DFT results

Compound; Case; Method; Remark; Result
α-quartz germanium(IV) oxide; interstitial Ta (Ta_i); r2SCAN; -; nearest-neighbour distance dNN of Ta (neighbour: O), charge +5 1.81 Å
amorphous In-Ga-Zn-O (In:Ga:Zn = 1:3:2); "Zn atom (bonded to 4 O; 3.25 Å from the defect) at an O vacancy holding one H (charge +1; as H on metal; the missing O was bonded to 1 In, 1 Ga and 1 Zn; nearest metals Zn at 1.8 Å, In at 2.2 Å, Ga at 2.7 Å, Zn at 3.3 Å and Zn at 3.7 Å)"; r2SCAN; "not checked against measurements; a learned potential made the glass; without the cell's charged background, about 0.2 eV higher per unit of positive charge; with the core hole its sign may differ"; "initial-state Zn 1s core-level binding energy shift relative to the Zn average in the defect-free film 0.10 eV; initial-state chemical shift of the Zn 1s XPS binding energy from the same atom's defect-free value 0.02 eV"
Si substituting for Ni at the Σ5 (210)[001] symmetric tilt grain boundary in fluorite NiSi2; substituting for Ni 1.4 Å from the boundary plane, one antisite atom per 1.30 nm²; r2SCAN; not checked against measurements; E_seg vs. substitutional solute in bulk NiSi2 (E_seg < 0: segregation favored) -1.57 eV
a regular Zn-O bond near the interface of amorphous HfO2 on amorphous In3GaZn2O8; 0.9 Å into the amorphous HfO2 from interface 1, total charge 0, reaction: Zn-O + H2 → Zn-H + H-O; HSE06; "one path at one site in one model; the bonds that change differ from those named; not checked against measurements"; "EIS − E(site⁰) − E(H2, gas) 0.44 eV; TS energy referenced to the separated reactants, neutral site and gas-phase H2 1.53 eV; energy change from the isolated neutral site and gaseous H2 to the final state 0.52 eV"
ALD surface step Cu(CH3N(CH3)CH2C(CH3)O)* → Cu* + CH3N(CH3)CH2C(CH3)O* on the Al-terminated θ-CuAl2(001) slab; -; harmonic transition-state theory on optB88-vdW//rev-vdW-DF2; "the same calculation in rev-vdW-DF2 missed its lab check on barriers; the surface itself rearranges; the saddle has no imaginary mode on a rigid slab"; log10 of the site-normalized backward rate constant in s⁻¹ at unit coverages, 300 °C 6.7
an isolated pair of neutral Na and Ba atoms; lowest electronic state found, spin-unrestricted; scalar-relativistic r²SCAN; -; "number of excess majority-spin electrons at a distance of 0.5 Å 5; number of excess majority-spin electrons at a distance of 0.6 Å 1; number of excess majority-spin electrons at a distance of 0.7 Å 1; number of excess majority-spin electrons at a distance of 0.8 Å 1; number of excess majority-spin electrons at a distance of 0.9 Å 3; number of excess majority-spin electrons at a distance of 1 Å 1"
a-SiO2 slab with 4.1 surface OH per nm²; "reaction O-H* + HfCpCl3 → O-HfCl3* + CpH (HfCpCl3 = trichloro(cyclopentadienyl)hafnium) at a full inhibitor layer of (dimethylamino)trimethylsilane (bound by SiMe3(NMe2) + H* → SiC3H9* + C2H7N; 2.8 per nm²), less one molecule per cell,, 1.45 nm² cell, gas at 10 Pa"; transition-state theory on HSE06-D3(BJ)//r²SCAN+rVV10; "not checked against measurements; one patch of a glass that a learned potential made; the slab has a lower form; with estimated vibrations"; "log10 of the net rate per site in s⁻¹ at 150 °C, ignoring competing reactions -11.1; log10 of the net rate per site in s⁻¹ at 250 °C, ignoring competing reactions -9.4; log10 of the net rate per site in s⁻¹ at 350 °C, ignoring competing reactions -8.3"
alpha-aluminum(III) oxide; Ce substitutional on Al (Ce_Al), charge +1; r²SCAN + T-matrix; "not checked against measurements; the defect's scattering is probably a little low; a weak resonance can come from the cell's size"; ν_res for phonon scattering 3.0 THz
O/TiN(111) (1 ML in bulk-continuation N sites, 1/3 of the O present as OH); "F atom (in F4S, which has no bond to the surface; bonded to S; accepting an H bond from O; one of 2 alike) of reacted SF6 (split into F4S (with no bond to the surface) and 2 × F (on Ti)), coverage 1.08 per nm²"; r²SCAN ΔSCF on r²SCAN+rVV10 geometries; "its lab check passed, but had no case like this; an idealized termination; other products may be lower; a charge-transfer final state, so the main line may lie higher"; F 1s binding energy (referenced to the Fermi level, calibrated to one measured line) 685.47 eV
product complex of the gas-phase ligand exchange TiI4 + Al(N(CH3)2)3 → Ti(N(CH3)2)I3 + Al(N(CH3)2)2I; singlet; ωB97X-D3(BJ); -; "Ti–I separation for the bond that undergoes scission in the reaction 4.32 Å; Mayer bond index of the Ti-I bond that the reaction cleaves 0.00; Al–N separation for the bond that undergoes scission in the reaction 1.94 Å; Mayer bond index of the Al-N bond that the reaction cleaves 0.61; Ti–N separation for the bond created by the reaction 2.11 Å; Ti–N Mayer BO (bond made in the reaction) 0.67"
reaction CoCl2(g) + H2O(g) → Co(s) + 1/2 O2(g) + 2 HCl(g); -; r²SCAN+rVV10//rev-vdW-DF2; this method missed its lab check, putting depositions too far uphill; "electronic energy change of the reaction, ΔE 1.58 eV; reaction free energy ΔG(T = 200 °C, pi = 1 bar for each gas) 1.31 eV; reaction free energy ΔG(T = 300 °C, pi = 1 bar for each gas) 1.29 eV; reaction free energy ΔG(T = 400 °C, pi = 1 bar for each gas) 1.26 eV"
a bilayer of α-In2Se3-type Ga2S3 (fourfold side down) sliding from AbBcA BaAcB to AbBcA CbBaC stacking; sites lettered from the bottom, anions in capitals; optB86b-vdW; not checked against measurements; "lattice constant (fixed at the monolayer value) 3.610 Å; change in the electrostatic potential offset (upper vacuum plateau minus lower) -40.2 mV; switchable P_2D (half the absolute change in vertical dipole per area) 0.178 pC/m"
amorphous In-Ga-Zn-O (In:Ga:Zn = 5:1:6); "Zn atom (neighbours O at 1.89, 1.96 and 2.06 Å; H at 1.63 Å; nearest metal Zn at 2.79 Å; 1.63 Å from the defect) at interstitial H (charge 0; as H on metal; nearest metals Zn at 1.6 Å, Zn at 1.8 Å, Zn at 2.4 Å, Zn at 3.2 Å and Zn at 3.3 Å)"; LAK on r²SCAN geometries; "a learned potential made the glass; the structure isn't a minimum in HSE06; the isotropic part lacks core polarization; this form is never the stable one in HSE06"; "a_iso(⁶⁷Zn) 27.4 MHz; principal ⁶⁷Zn HFCC (smallest in magnitude) 18.7 MHz; principal ⁶⁷Zn hyperfine coupling constant of intermediate magnitude 22.7 MHz; principal value of A(⁶⁷Zn) with the largest magnitude 40.8 MHz"
gaseous Y(OMe); name: methoxoyttrium; ωB97M-V//ωB97X-D3(BJ); not checked against measurements; "vertical ionization energy 6.09 eV; adiabatic ionization potential 6.05 eV"
gas-phase reaction InMe2(dmp) + HF → InMe2F + NMe2Pr; dmp: 3-dimethylaminopropyl; transition-state theory on ωB97M-V//PBE0-D3(BJ); "not checked against measurements; the barrier from the reactants' complex may be much higher"; "log10 of the reaction frequency per molecule (s⁻¹) in 100 Pa of co-reactant at 200 °C 0.0; log10 of the reaction frequency per molecule (s⁻¹) in 100 Pa of co-reactant at 300 °C 0.5; log10 of the reaction frequency per molecule (s⁻¹) in 100 Pa of co-reactant at 400 °C 0.8"
post-reaction complex of the ligand exchange ScBr3 + AlCl3 → ScBr2Cl + AlBrCl2 in the gas phase; singlet; ωB97X-D3(BJ); -; "entropy relative to the separated reactants at 298 K and 1 bar -162.9 J/(mol K); Sc–Cl distance for the extra bond between the two reactants 2.45 Å; Mayer bond order of the additional Sc–Cl bond between the two reactants 0.61; Hirshfeld charge of the first reactant fragment -0.10 e"